First-principles data

compound; symmetry; method; result; lab value
Br9K2Nb3; C2/m, no. 12; r2SCAN+rVV10; "pressure coefficient of the band gap dE_g/dP -53.4 meV/GPa; theoretical dE_g/d ln V 0.93 eV; theoretical direct band gap deformation potential ∂E_g,dir/∂ln V 0.70 eV; modulus of hydrostatic compression 17.4 GPa"; -
BiCsO2; C2/c, no. 15; r²SCAN; "pressure coefficient of the band gap dE_g/dP -23.8 meV/GPa; theoretical dE_g/d ln V 0.45 eV; theoretical direct band gap deformation potential ∂E_g,dir/∂ln V 0.48 eV; modulus of hydrostatic compression 19.1 GPa"; -
LiBH4·H2O; P21/c; r2SCAN+rVV10; "pressure coefficient of the band gap dE_g/dP 148 meV/GPa; theoretical dE_g/d ln V -1.91 eV; theoretical direct band gap deformation potential ∂E_g,dir/∂ln V -2.56 eV; modulus of hydrostatic compression 12.9 GPa"; -
Mg30NiO32V; P4/mmm, no. 123; r2SCAN+U; "pressure coefficient of the band gap dE_g/dP 4.4 meV/GPa; theoretical dE_g/d ln V -0.75 eV; log-log slope of magnetic moment versus volume 0.01; modulus of hydrostatic compression 169 GPa"; -
double half-Heusler InNi2SbTi2; -; r²SCAN; "pressure coefficient of the band gap dE_g/dP 3.9 meV/GPa; theoretical dE_g/d ln V -0.53 eV; theoretical direct band gap deformation potential ∂E_g,dir/∂ln V -0.53 eV; modulus of hydrostatic compression 134 GPa"; -
CsBr2F; P4/mmm; r2SCAN+rVV10; "pressure coefficient of the band gap dE_g/dP -16.7 meV/GPa; theoretical dE_g/d ln V 0.32 eV; theoretical direct band gap deformation potential ∂E_g,dir/∂ln V 0.07 eV; modulus of hydrostatic compression 19.1 GPa"; -
zirconium dichloride (ZrCl2); P-1, no. 2; r2SCAN+rVV10; "pressure coefficient of the band gap dE_g/dP -44.0 meV/GPa; theoretical dE_g/d ln V 1.43 eV; theoretical direct band gap deformation potential ∂E_g,dir/∂ln V 1.46 eV; log-log slope of magnetic moment versus volume 1.36; modulus of hydrostatic compression 32.6 GPa"; -
O13Si4V4; P-1, no. 2; r2SCAN+U; "pressure coefficient of the band gap dE_g/dP -4.7 meV/GPa; theoretical dE_g/d ln V 0.59 eV; theoretical direct band gap deformation potential ∂E_g,dir/∂ln V 0.31 eV; log-log slope of magnetic moment versus volume 0.12; modulus of hydrostatic compression 125 GPa"; -
Bi2GeTe4; R-3m; r2SCAN+rVV10; "pressure coefficient of the band gap dE_g/dP -148 meV/GPa; theoretical dE_g/d ln V 4.66 eV; theoretical direct band gap deformation potential ∂E_g,dir/∂ln V 4.73 eV; modulus of hydrostatic compression 31.4 GPa"; -
AsCaP; Cc, no. 9; r²SCAN; "pressure coefficient of the band gap dE_g/dP -44.1 meV/GPa; theoretical dE_g/d ln V 1.85 eV; theoretical direct band gap deformation potential ∂E_g,dir/∂ln V 0.89 eV; modulus of hydrostatic compression 41.9 GPa"; -
C3H5LiO4; P21/c, no. 14; r2SCAN+rVV10; "pressure coefficient of the band gap dE_g/dP -19.3 meV/GPa; theoretical dE_g/d ln V 0.23 eV; theoretical direct band gap deformation potential ∂E_g,dir/∂ln V 0.25 eV; modulus of hydrostatic compression 11.9 GPa"; -
ordered In0.75Ga0.25N; Cm, no. 8; r²SCAN; "pressure coefficient of the band gap dE_g/dP 23.1 meV/GPa; theoretical dE_g/d ln V -3.46 eV; theoretical direct band gap deformation potential ∂E_g,dir/∂ln V -3.46 eV; modulus of hydrostatic compression 150 GPa"; -
Ba2O6TaV; I4/mmm, no. 139; r2SCAN+U; "pressure coefficient of the band gap dE_g/dP -20.7 meV/GPa; theoretical dE_g/d ln V 3.46 eV; theoretical direct band gap deformation potential ∂E_g,dir/∂ln V 2.94 eV; log-log slope of magnetic moment versus volume 0.37; modulus of hydrostatic compression 167 GPa"; -
Ag2F7Ge; C2/c, no. 15; r²SCAN; "pressure coefficient of the band gap dE_g/dP -162 meV/GPa; theoretical dE_g/d ln V 1.10 eV; theoretical direct band gap deformation potential ∂E_g,dir/∂ln V 0.78 eV; log-log slope of magnetic moment versus volume -0.04; modulus of hydrostatic compression 6.8 GPa"; -
FeNiO12Ta4; Cmmm, no. 65; r2SCAN+U; "pressure coefficient of the band gap dE_g/dP -14.1 meV/GPa; theoretical dE_g/d ln V 2.91 eV; log-log slope of magnetic moment versus volume 0.07; modulus of hydrostatic compression 207 GPa"; -
Ca2MnO7V; Cm, no. 8; r2SCAN+U; "pressure coefficient of the band gap dE_g/dP 17.0 meV/GPa; theoretical dE_g/d ln V -1.31 eV; theoretical direct band gap deformation potential ∂E_g,dir/∂ln V -1.40 eV; log-log slope of magnetic moment versus volume 0.08; modulus of hydrostatic compression 77.3 GPa"; -
Sc2Pt2SbAs; Pm; r²SCAN; "pressure coefficient of the band gap dE_g/dP 52.1 meV/GPa; theoretical dE_g/d ln V -6.54 eV; theoretical direct band gap deformation potential ∂E_g,dir/∂ln V -6.54 eV; modulus of hydrostatic compression 126 GPa"; -
Mn3Rb2Se4; Ibam, no. 72; r2SCAN+rVV10; "pressure coefficient of the band gap dE_g/dP -56.3 meV/GPa; theoretical dE_g/d ln V 1.57 eV; theoretical direct band gap deformation potential ∂E_g,dir/∂ln V 2.08 eV; log-log slope of magnetic moment versus volume 0.17; modulus of hydrostatic compression 27.9 GPa"; -
Ag2NiInF7; Imma; r2SCAN+U; "pressure coefficient of the band gap dE_g/dP -32.8 meV/GPa; theoretical dE_g/d ln V 2.46 eV; theoretical direct band gap deformation potential ∂E_g,dir/∂ln V 2.51 eV; log-log slope of magnetic moment versus volume -0.01; modulus of hydrostatic compression 74.9 GPa"; -
lithium molybdate (Li2MoO4); R-3, no. 148; r²SCAN; "pressure coefficient of the band gap dE_g/dP -9.5 meV/GPa; theoretical dE_g/d ln V 0.45 eV; theoretical direct band gap deformation potential ∂E_g,dir/∂ln V 0.46 eV; modulus of hydrostatic compression 47.0 GPa"; -
C14H4N2O8Pb2; C2/c, no. 15; r2SCAN+rVV10; "pressure coefficient of the band gap dE_g/dP -35.2 meV/GPa; theoretical dE_g/d ln V 0.86 eV; theoretical direct band gap deformation potential ∂E_g,dir/∂ln V 1.02 eV; modulus of hydrostatic compression 24.3 GPa"; -
lanthanum tantalate (LaTaO4); Cmc21, no. 36; r²SCAN; "pressure coefficient of the band gap dE_g/dP -17.7 meV/GPa; theoretical dE_g/d ln V 2.24 eV; theoretical direct band gap deformation potential ∂E_g,dir/∂ln V 5.78 eV; modulus of hydrostatic compression 127 GPa"; -
ordered Mg0.5Zn0.5Te; Pna21, no. 33; r2SCAN+rVV10; "pressure coefficient of the band gap dE_g/dP 111 meV/GPa; theoretical dE_g/d ln V -4.96 eV; theoretical direct band gap deformation potential ∂E_g,dir/∂ln V -4.96 eV; modulus of hydrostatic compression 44.6 GPa"; -
BaO14P4Ti2; C2/c, no. 15; r2SCAN+U; "pressure coefficient of the band gap dE_g/dP 8.6 meV/GPa; theoretical dE_g/d ln V -0.49 eV; theoretical direct band gap deformation potential ∂E_g,dir/∂ln V -0.32 eV; log-log slope of magnetic moment versus volume 0.03; modulus of hydrostatic compression 57.4 GPa"; -
lead titanate (PbTiO3); R-3c, no. 167; r²SCAN; "pressure coefficient of the band gap dE_g/dP -9.0 meV/GPa; theoretical dE_g/d ln V 1.73 eV; theoretical direct band gap deformation potential ∂E_g,dir/∂ln V 1.81 eV; modulus of hydrostatic compression 192 GPa"; PbTiO3 (tetragonal perovskite, P4mm): bulk modulus = 88 GPa (single crystal, Brillouin light scattering)
CdMg14O16Zn; Pmmm, no. 47; r²SCAN; "pressure coefficient of the band gap dE_g/dP 29.1 meV/GPa; theoretical dE_g/d ln V -4.84 eV; modulus of hydrostatic compression 166 GPa"; -
AgScSe3Sr; P21/m, no. 11; r²SCAN; "pressure coefficient of the band gap dE_g/dP -28.9 meV/GPa; theoretical dE_g/d ln V 1.40 eV; theoretical direct band gap deformation potential ∂E_g,dir/∂ln V 0.89 eV; modulus of hydrostatic compression 48.5 GPa"; -
Cd2Ge7O16; P-4b2, no. 117; r²SCAN; "pressure coefficient of the band gap dE_g/dP 58.5 meV/GPa; theoretical dE_g/d ln V -7.70 eV; theoretical direct band gap deformation potential ∂E_g,dir/∂ln V -7.46 eV; modulus of hydrostatic compression 131 GPa"; -
B6InMnO18Sr6; P-1, no. 2; r2SCAN+U; "pressure coefficient of the band gap dE_g/dP 2.0 meV/GPa; theoretical dE_g/d ln V -0.18 eV; theoretical direct band gap deformation potential ∂E_g,dir/∂ln V -0.18 eV; log-log slope of magnetic moment versus volume 0.15; modulus of hydrostatic compression 91.7 GPa"; -
C10H9BrClNO2; P21, no. 4; r2SCAN+rVV10; "pressure coefficient of the band gap dE_g/dP -94.6 meV/GPa; theoretical dE_g/d ln V 1.50 eV; theoretical direct band gap deformation potential ∂E_g,dir/∂ln V 1.50 eV; modulus of hydrostatic compression 15.8 GPa"; -
marcasite-type osmium diantimonide; -; r²SCAN; "pressure coefficient of the band gap dE_g/dP 3.7 meV/GPa; theoretical dE_g/d ln V -0.50 eV; theoretical direct band gap deformation potential ∂E_g,dir/∂ln V -1.51 eV; modulus of hydrostatic compression 137 GPa"; -
La2MnSbO7; Imma; r2SCAN+U; "pressure coefficient of the band gap dE_g/dP 8.9 meV/GPa; theoretical dE_g/d ln V -1.46 eV; theoretical direct band gap deformation potential ∂E_g,dir/∂ln V -1.46 eV; log-log slope of magnetic moment versus volume 0.30; modulus of hydrostatic compression 164 GPa"; -